## gaseous AlMe2(hfac)⁺, doublet, cation of: (hexafluoroacetylacetonato)dimethylaluminium
ωB97X-D3(BJ) results
O-Al-O angle: 96 degrees